Simulation summary

Calculations on the NiAs-type SnCu (10-10) surface (thickness t = 10.9 Å) with DFT (PBE) yield a surface formation energy of 0.74 J/m2.